When SbOBr (P4/nmm) is calculated with HSE06+D3, the length of lattice vector a is 3.775 Å, the lattice constant c is 8.523 Å, the density is 5.950 g/cm^3, the average distance from each atom to its closest neighbor is 2.525 Å, the min. Br–1NN distance is 3.092 Å and the distance from Br to its farthest first-shell neighbor is 3.350 Å.
We ran GGA-PBEsol on Mg2La2Sb2C (I4/mmm) and found that its atomic volume is 24.3 Å3/atom.